Relaxed structures from a DFT study of Tl on Si's site at the Frank partial of interstitial type in Si (Fd-3m)

They can include metastable forms and reference structures, such as a clean host or a free molecule. Learned potentials proposed many of the starting structures, and made any amorphous part.

The defect in the dipole's cell (Si623Tl, charge +1), relaxed in r2SCAN:
624
Lattice="20.0514 -20.3168 -0.0005 20.2121 20.3168 -0.0013 0 0 15.3992" pbc="T T T"
Si 25.36 -12.389 0.023
Si 18.645 -9.76 0.018
Si 14.127 -9.15 0.001
Si 20.892 -9.015 0.04
Si 14.139 -6.764 0.042
Si 25.564 6.776 0.04
Si 18.797 9.016 0.04
Si 25.579 9.171 0.003
Si 21.046 9.767 0.018
Si 14.333 12.396 0.022
Si 25.372 -10.045 0.06
Si 27.66 -9.519 0.103
Si 27.652 -7.135 0.119
Si 20.911 -6.667 0.08
Si 29.924 -6.563 0.132
Si 23.187 -5.988 0.101
Si 16.371 -5.893 0.067
Si 23.222 -3.62 0.14
Si 16.382 -3.515 0.119
Si 11.798 -2.817 0.12
Si 18.659 -2.736 0.129
Tl 27.94 2.726 0.108
Si 21.039 2.751 0.128
Si 23.32 3.527 0.117
Si 16.448 3.601 0.141
Si 23.328 5.907 0.066
Si 16.494 5.977 0.101
Si 9.774 6.559 0.133
Si 18.773 6.665 0.08
Si 12.042 7.136 0.12
Si 12.036 9.519 0.103
Si 14.322 10.051 0.06
Si 29.936 -4.167 0.178
Si 25.499 -2.923 0.168
Si 18.71 -0.365 0.193
Si 20.985 0.378 0.193
Si 14.162 2.891 0.169
Si 9.757 4.159 0.179
Si 25.492 -0.523 0.289
Si 14.173 0.471 0.28
Si 11.913 -0.299 0.425
Si 27.765 0.094 0.46
Si 8.299 -1.346 1.47
Si 31.362 1.374 1.464
Si 6.012 -1.139 1.595
Si 33.722 -1.108 1.649
Si 33.649 1.159 1.603
Si 35.831 -1.946 1.736
Si 5.956 1.125 1.661
Si 3.847 1.959 1.739
Si 37.809 1.981 1.731
Si 22.083 18.349 1.73
Si 19.934 19.159 1.747
Si 19.744 -19.145 1.751
Si 17.567 -15.993 1.833
Si 6.381 -4.772 1.839
Si 8.501 -3.642 1.839
Si 31.22 3.682 1.822
Si 33.337 4.788 1.847
Si 22.127 16.008 1.833
Si 24.119 -16.056 1.871
Si 19.761 -15.201 1.853
Si 13.091 -13.201 1.866
Si 26.442 -13.248 1.947
Si 19.755 -12.87 1.897
Si 15.271 -12.227 1.887
Si 21.989 -12.143 1.921
Si 15.277 -9.87 1.925
Si 10.807 -9.577 1.888
Si 17.503 -9.015 1.947
Si 10.855 -7.197 1.889
Si 33.327 -4.733 1.899
Si 35.624 -4.249 1.869
Si 6.364 4.742 1.9
Si 28.837 7.205 1.878
Si 22.193 9.026 1.946
Si 28.885 9.587 1.891
Si 24.42 9.887 1.922
Si 17.704 12.15 1.92
Si 24.427 12.243 1.885
Si 19.938 12.881 1.896
Si 26.61 13.218 1.863
Si 13.253 13.256 1.947
Si 19.933 15.212 1.853
Si 28.739 -10.439 2.032
Si 22.007 -9.808 1.962
Si 24.283 -9.185 1.988
Si 30.999 -7.499 2.042
Si 24.3 -6.823 2.023
Si 17.517 -6.654 1.989
Si 26.583 -6.21 2.049
Si 12.977 -6.033 1.97
Si 19.778 -5.881 2.009
Si 12.966 -3.597 2.036
Si 19.879 3.526 2.049
Si 19.914 5.89 2.008
Si 26.703 6.052 1.99
Si 13.107 6.204 2.049
Si 22.176 6.665 1.987
Si 15.388 6.823 2.023
Si 8.696 7.496 2.043
Si 15.409 9.187 1.987
Si 17.685 9.815 1.962
Si 10.958 10.438 2.032
Si 26.612 -3.807 2.085
Si 19.809 -3.518 2.051
Si 22.095 -2.789 2.069
Si 15.225 -2.737 2.05
Si 22.121 -0.411 2.127
Si 17.568 0.42 2.125
Si 17.592 2.797 2.068
Si 24.438 2.755 2.081
Si 10.79 3.153 2.137
Si 26.65 3.643 2.149
Si 13.069 3.797 2.084
Si 28.903 -3.2 2.159
Si 15.302 -0.342 2.177
Si 24.386 0.35 2.179
Si 10.877 0.715 2.424
Si 28.81 -0.793 2.454
Si 8.826 -0.076 3.333
Si 30.85 0.084 3.322
Si 5.033 -1.927 3.542
Si 34.647 1.944 3.543
Si 32.526 -1.581 3.571
Si 2.877 -1.158 3.645
Si 36.8 1.174 3.647
Si 7.157 1.593 3.58
Si 20.759 -18.34 3.68
Si 36.834 -1.142 3.659
Si 2.846 1.157 3.665
Si 18.921 18.352 3.677
Si 20.835 -15.998 3.774
Si 23.052 -15.259 3.799
Si 16.486 -15.225 3.769
Si 16.437 -12.903 3.808
Si 23.079 -12.945 3.843
Si 18.648 -12.095 3.826
Si 11.956 -10.232 3.815
Si 9.706 -6.543 3.802
Si 5.179 -4.218 3.753
Si 9.727 -4.152 3.788
Si 32.249 -3.873 3.82
Si 7.443 3.881 3.821
Si 29.96 4.169 3.763
Si 34.535 4.237 3.758
Si 29.988 6.561 3.796
Si 32.123 7.719 3.791
Si 27.736 10.25 3.814
Si 21.049 12.108 3.825
Si 27.784 12.615 3.795
Si 23.26 12.92 3.805
Si 16.614 12.954 3.841
Si 23.221 15.242 3.764
Si 16.64 15.269 3.797
Si 18.858 16.009 3.773
Si 25.361 -12.39 3.873
Si 25.372 -10.046 3.911
Si 18.65 -9.755 3.868
Si 14.116 -9.165 3.852
Si 20.898 -9.007 3.89
Si 14.133 -6.773 3.892
Si 20.92 -6.657 3.93
Si 16.366 -5.899 3.917
Si 23.324 5.909 3.918
Si 18.772 6.665 3.929
Si 25.553 6.81 3.896
Si 18.797 9.016 3.89
Si 25.57 9.195 3.861
Si 21.045 9.768 3.867
Si 14.322 10.052 3.91
Si 14.334 12.396 3.872
Si 27.659 -9.521 3.955
Si 27.653 -7.138 3.971
Si 29.926 -6.575 3.99
Si 23.198 -5.97 3.951
Si 29.938 -4.184 4.043
Si 23.239 -3.595 3.991
Si 16.378 -3.52 3.969
Si 25.526 -2.888 4.018
Si 11.797 -2.816 3.97
Si 18.655 -2.74 3.98
Si 18.704 -0.368 4.044
Si 20.977 0.376 4.044
Si 21.009 2.749 3.992
Si 27.875 2.842 3.994
Si 14.162 2.891 4.018
Si 23.276 3.526 3.98
Si 16.448 3.601 3.99
Si 9.757 4.159 4.028
Si 16.493 5.977 3.951
Si 9.774 6.559 3.983
Si 12.042 7.136 3.97
Si 12.036 9.52 3.954
Si 25.514 -0.467 4.128
Si 14.173 0.471 4.129
Si 11.913 -0.298 4.275
Si 27.775 0.302 4.272
Si 8.298 -1.344 5.32
Si 31.375 1.354 5.313
Si 6.011 -1.138 5.445
Si 33.663 1.155 5.446
Si 33.726 -1.111 5.499
Si 5.956 1.126 5.511
Si 19.745 -19.144 5.602
Si 35.835 -1.946 5.586
Si 3.847 1.959 5.59
Si 37.81 1.982 5.581
Si 22.081 18.351 5.58
Si 19.933 19.16 5.597
Si 24.122 -16.057 5.719
Si 17.574 -15.993 5.687
Si 19.767 -15.2 5.706
Si 13.084 -13.205 5.713
Si 19.758 -12.869 5.747
Si 15.267 -12.23 5.735
Si 10.807 -9.578 5.738
Si 10.856 -7.197 5.737
Si 6.381 -4.769 5.689
Si 33.328 -4.733 5.748
Si 35.625 -4.25 5.719
Si 8.5 -3.64 5.689
Si 31.185 3.658 5.668
Si 6.366 4.741 5.75
Si 33.31 4.784 5.678
Si 28.835 7.21 5.73
Si 28.885 9.592 5.738
Si 24.423 12.253 5.739
Si 19.937 12.882 5.745
Si 26.609 13.221 5.714
Si 19.932 15.213 5.702
Si 22.126 16.01 5.682
Si 26.443 -13.248 5.797
Si 21.992 -12.14 5.77
Si 15.274 -9.873 5.774
Si 22.01 -9.805 5.812
Si 24.286 -9.179 5.837
Si 17.502 -9.016 5.796
Si 17.517 -6.655 5.838
Si 12.976 -6.034 5.82
Si 26.713 6.048 5.817
Si 22.173 6.667 5.837
Si 22.19 9.03 5.798
Si 15.408 9.187 5.837
Si 17.684 9.815 5.811
Si 24.413 9.899 5.778
Si 17.703 12.151 5.769
Si 13.253 13.256 5.797
Si 28.74 -10.44 5.883
Si 31.001 -7.503 5.898
Si 24.306 -6.816 5.873
Si 26.587 -6.2 5.898
Si 19.779 -5.88 5.858
Si 26.62 -3.792 5.934
Si 12.965 -3.598 5.885
Si 19.81 -3.517 5.9
Si 22.097 -2.787 5.919
Si 15.224 -2.739 5.901
Si 24.462 2.749 5.898
Si 17.581 2.796 5.923
Si 19.863 3.527 5.907
Si 26.728 3.606 5.9
Si 13.067 3.796 5.933
Si 19.911 5.891 5.859
Si 13.107 6.202 5.898
Si 15.387 6.824 5.872
Si 8.697 7.495 5.893
Si 10.959 10.435 5.885
Si 28.9 -3.15 5.988
Si 22.121 -0.41 5.975
Si 15.299 -0.344 6.028
Si 17.564 0.42 5.976
Si 24.388 0.352 6.026
Si 10.789 3.153 5.987
Si 28.805 -0.708 6.274
Si 10.876 0.715 6.273
Si 8.825 -0.075 7.183
Si 30.855 0.09 7.184
Si 5.033 -1.925 7.392
Si 32.527 -1.579 7.42
Si 7.156 1.593 7.43
Si 34.643 1.94 7.393
Si 20.76 -18.34 7.53
Si 2.876 -1.158 7.496
Si 36.834 -1.142 7.51
Si 2.846 1.157 7.516
Si 36.8 1.175 7.496
Si 18.921 18.352 7.528
Si 20.844 -15.998 7.622
Si 23.059 -15.258 7.647
Si 16.471 -15.227 7.611
Si 5.178 -4.216 7.603
Si 9.726 -4.152 7.637
Si 29.965 4.165 7.623
Si 34.512 4.234 7.595
Si 29.986 6.559 7.646
Si 32.122 7.718 7.64
Si 27.783 12.614 7.643
Si 23.219 15.248 7.615
Si 16.641 15.269 7.647
Si 18.858 16.01 7.623
Si 16.434 -12.905 7.655
Si 23.082 -12.943 7.692
Si 25.362 -12.388 7.722
Si 18.646 -12.096 7.675
Si 11.956 -10.233 7.665
Si 18.65 -9.756 7.717
Si 14.116 -9.165 7.701
Si 20.898 -9.006 7.739
Si 14.133 -6.774 7.741
Si 9.706 -6.544 7.651
Si 32.25 -3.87 7.669
Si 7.443 3.881 7.672
Si 25.559 6.79 7.738
Si 18.794 9.018 7.74
Si 25.574 9.183 7.7
Si 21.041 9.77 7.717
Si 27.737 10.248 7.663
Si 21.046 12.111 7.675
Si 14.335 12.396 7.722
Si 23.255 12.929 7.656
Si 16.615 12.954 7.692
Si 25.374 -10.043 7.76
Si 27.661 -9.517 7.803
Si 27.654 -7.132 7.819
Si 20.921 -6.656 7.779
Si 29.922 -6.554 7.832
Si 23.2 -5.967 7.801
Si 16.367 -5.899 7.767
Si 23.242 -3.591 7.841
Si 16.379 -3.519 7.818
Si 11.796 -2.816 7.82
Si 18.657 -2.739 7.829
Si 21.028 2.749 7.828
Si 27.89 2.83 7.814
Si 23.309 3.527 7.817
Si 16.436 3.601 7.841
Si 23.325 5.909 7.766
Si 16.49 5.977 7.801
Si 9.775 6.558 7.833
Si 18.769 6.667 7.779
Si 12.042 7.134 7.821
Si 12.038 9.515 7.804
Si 14.323 10.051 7.76
Si 29.934 -4.152 7.879
Si 25.528 -2.883 7.868
Si 18.706 -0.367 7.892
Si 20.98 0.376 7.892
Si 14.155 2.891 7.869
Si 9.757 4.159 7.878
Si 25.514 -0.46 7.98
Si 14.171 0.47 7.98
Si 11.911 -0.299 8.125
Si 27.775 0.309 8.129
Si 8.298 -1.344 9.17
Si 31.379 1.36 9.172
Si 6.011 -1.138 9.295
Si 33.666 1.155 9.301
Si 35.833 -1.946 9.437
Si 33.722 -1.111 9.352
Si 5.956 1.126 9.362
Si 3.846 1.958 9.44
Si 37.809 1.981 9.431
Si 22.082 18.351 9.432
Si 19.933 19.16 9.448
Si 19.744 -19.145 9.451
Si 17.579 -15.993 9.523
Si 19.77 -15.199 9.547
Si 6.38 -4.769 9.538
Si 8.5 -3.64 9.538
Si 31.189 3.663 9.53
Si 33.314 4.787 9.528
Si 22.126 16.01 9.535
Si 24.121 -16.057 9.571
Si 13.085 -13.203 9.563
Si 26.442 -13.248 9.647
Si 19.759 -12.868 9.594
Si 15.268 -12.229 9.583
Si 21.993 -12.139 9.619
Si 15.275 -9.872 9.623
Si 10.807 -9.577 9.587
Si 17.502 -9.015 9.645
Si 10.856 -7.196 9.586
Si 33.328 -4.732 9.597
Si 35.625 -4.25 9.568
Si 6.366 4.741 9.601
Si 28.837 7.211 9.58
Si 22.189 9.029 9.644
Si 28.885 9.592 9.587
Si 24.413 9.899 9.615
Si 17.703 12.151 9.62
Si 24.423 12.253 9.581
Si 19.938 12.882 9.597
Si 26.608 13.222 9.562
Si 13.253 13.256 9.646
Si 19.932 15.213 9.553
Si 28.739 -10.439 9.731
Si 22.011 -9.804 9.661
Si 24.287 -9.178 9.686
Si 31 -7.5 9.737
Si 24.306 -6.815 9.722
Si 17.518 -6.654 9.688
Si 26.588 -6.198 9.747
Si 12.976 -6.034 9.669
Si 19.78 -5.879 9.707
Si 12.965 -3.598 9.735
Si 19.811 -3.516 9.75
Si 15.224 -2.738 9.75
Si 24.464 2.751 9.749
Si 19.864 3.526 9.742
Si 26.73 3.608 9.709
Si 19.91 5.89 9.706
Si 26.714 6.05 9.666
Si 13.107 6.202 9.749
Si 22.173 6.666 9.686
Si 15.387 6.824 9.723
Si 8.697 7.496 9.742
Si 15.408 9.187 9.688
Si 17.684 9.815 9.663
Si 10.958 10.437 9.729
Si 26.622 -3.79 9.784
Si 28.902 -3.146 9.839
Si 22.099 -2.786 9.769
Si 22.121 -0.409 9.825
Si 17.566 0.42 9.825
Si 17.581 2.796 9.764
Si 10.789 3.153 9.838
Si 13.067 3.796 9.786
Si 15.3 -0.343 9.877
Si 24.386 0.353 9.878
Si 28.804 -0.704 10.135
Si 10.876 0.715 10.124
Si 8.826 -0.076 11.033
Si 30.854 0.1 11.043
Si 5.033 -1.927 11.242
Si 34.645 1.943 11.248
Si 32.521 -1.577 11.273
Si 2.878 -1.158 11.346
Si 36.799 1.173 11.347
Si 7.157 1.593 11.28
Si 20.758 -18.34 11.38
Si 36.833 -1.143 11.361
Si 2.845 1.157 11.366
Si 34.545 4.24 11.428
Si 18.92 18.352 11.378
Si 20.835 -15.998 11.472
Si 23.052 -15.259 11.498
Si 16.494 -15.223 11.45
Si 16.44 -12.901 11.502
Si 23.079 -12.944 11.541
Si 18.65 -12.094 11.523
Si 11.957 -10.23 11.514
Si 9.706 -6.542 11.5
Si 5.179 -4.219 11.454
Si 9.727 -4.151 11.486
Si 32.251 -3.871 11.518
Si 7.442 3.881 11.522
Si 29.967 4.172 11.482
Si 29.99 6.564 11.497
Si 32.125 7.722 11.49
Si 25.569 9.196 11.539
Si 27.736 10.252 11.51
Si 21.049 12.108 11.525
Si 27.783 12.617 11.491
Si 23.26 12.92 11.507
Si 16.614 12.954 11.542
Si 23.222 15.241 11.466
Si 16.64 15.269 11.497
Si 18.858 16.009 11.473
Si 25.361 -12.39 11.572
Si 25.372 -10.046 11.609
Si 18.652 -9.754 11.566
Si 14.117 -9.164 11.55
Si 20.899 -9.005 11.588
Si 14.133 -6.773 11.591
Si 20.921 -6.655 11.629
Si 23.2 -5.968 11.65
Si 16.367 -5.899 11.616
Si 27.878 2.843 11.634
Si 23.324 5.909 11.614
Si 18.772 6.665 11.63
Si 25.552 6.811 11.577
Si 18.797 9.016 11.59
Si 21.045 9.767 11.568
Si 14.322 10.052 11.61
Si 14.333 12.397 11.572
Si 27.659 -9.52 11.652
Si 27.652 -7.136 11.668
Si 29.924 -6.57 11.673
Si 29.937 -4.177 11.717
Si 23.242 -3.593 11.691
Si 16.379 -3.519 11.667
Si 25.529 -2.886 11.719
Si 11.798 -2.816 11.669
Si 18.655 -2.739 11.678
Si 18.706 -0.368 11.742
Si 20.98 0.376 11.743
Si 21.012 2.748 11.666
Si 14.162 2.891 11.719
Si 23.28 3.525 11.655
Si 16.448 3.601 11.691
Si 9.757 4.159 11.729
Si 16.493 5.977 11.651
Si 9.774 6.559 11.683
Si 12.041 7.137 11.67
Si 12.036 9.52 11.653
Si 25.512 -0.464 11.83
Si 14.173 0.471 11.83
Si 11.913 -0.298 11.975
Si 27.766 0.309 11.989
Si 8.299 -1.346 13.02
Si 31.372 1.375 13.033
Si 6.012 -1.139 13.145
Si 33.721 -1.109 13.202
Si 5.956 1.125 13.211
Si 33.658 1.158 13.153
Si 19.743 -19.145 13.302
Si 35.83 -1.947 13.287
Si 3.847 1.959 13.289
Si 37.807 1.981 13.282
Si 22.082 18.349 13.281
Si 19.934 19.159 13.297
Si 24.119 -16.057 13.42
Si 17.567 -15.993 13.38
Si 19.761 -15.201 13.402
Si 13.096 -13.195 13.409
Si 19.755 -12.87 13.445
Si 15.275 -12.224 13.431
Si 10.807 -9.574 13.437
Si 10.855 -7.195 13.435
Si 6.381 -4.773 13.389
Si 33.326 -4.732 13.448
Si 35.624 -4.25 13.418
Si 8.501 -3.643 13.388
Si 31.25 3.69 13.36
Si 33.356 4.797 13.353
Si 28.838 7.214 13.43
Si 28.884 9.593 13.434
Si 24.427 12.243 13.436
Si 19.938 12.88 13.446
Si 26.61 13.217 13.414
Si 19.933 15.212 13.403
Si 22.127 16.008 13.384
Si 26.442 -13.248 13.496
Si 21.99 -12.142 13.469
Si 15.279 -9.868 13.472
Si 22.008 -9.807 13.511
Si 24.285 -9.182 13.535
Si 17.505 -9.014 13.494
Si 17.518 -6.653 13.537
Si 12.977 -6.032 13.519
Si 26.656 3.661 13.455
Si 6.364 4.742 13.45
Si 26.703 6.065 13.493
Si 22.177 6.665 13.537
Si 22.193 9.026 13.495
Si 15.409 9.187 13.537
Si 17.685 9.815 13.512
Si 24.421 9.886 13.473
Si 17.704 12.15 13.469
Si 13.252 13.256 13.496
Si 28.739 -10.439 13.581
Si 30.999 -7.497 13.589
Si 24.303 -6.82 13.571
Si 26.585 -6.204 13.596
Si 19.779 -5.88 13.557
Si 26.623 -3.799 13.632
Si 12.966 -3.597 13.584
Si 19.809 -3.516 13.599
Si 22.096 -2.788 13.618
Si 15.225 -2.737 13.6
Si 17.592 2.797 13.619
Si 24.446 2.756 13.571
Si 19.879 3.526 13.599
Si 13.069 3.797 13.634
Si 19.914 5.889 13.557
Si 13.107 6.204 13.598
Si 15.388 6.823 13.573
Si 8.696 7.496 13.592
Si 10.958 10.439 13.581
Si 28.917 -3.18 13.667
Si 22.126 -0.409 13.676
Si 15.302 -0.342 13.727
Si 17.568 0.42 13.675
Si 24.394 0.351 13.732
Si 10.79 3.153 13.687
Si 28.806 -0.767 13.969
Si 10.877 0.715 13.973
Si 8.826 -0.077 14.883
Si 30.832 0.095 14.886
Si 5.034 -1.928 15.092
Si 32.514 -1.573 15.121
Si 7.157 1.593 15.129
Si 34.64 1.942 15.099
Si 20.759 -18.34 15.229
Si 2.878 -1.159 15.195
Si 36.833 -1.142 15.209
Si 2.846 1.157 15.215
Si 36.796 1.174 15.197
Si 18.921 18.352 15.227
Si 20.835 -15.997 15.323
Si 23.052 -15.259 15.348
Si 16.473 -15.228 15.312
Si 5.179 -4.219 15.303
Si 9.727 -4.154 15.337
Si 34.517 4.236 15.295
Si 30.092 4.274 15.297
Si 30.033 6.616 15.342
Si 32.149 7.758 15.339
Si 27.784 12.61 15.344
Si 23.222 15.241 15.314
Si 16.64 15.269 15.347
Si 18.858 16.009 15.322
Si 16.433 -12.906 15.355
Si 23.079 -12.944 15.392
Si 18.644 -12.099 15.374
Si 11.972 -10.208 15.364
Si 9.707 -6.546 15.351
Si 32.251 -3.868 15.369
Si 7.442 3.881 15.371
Si 27.738 10.242 15.363
Si 21.049 12.108 15.375
Si 23.26 12.92 15.355
Si 16.614 12.954 15.391
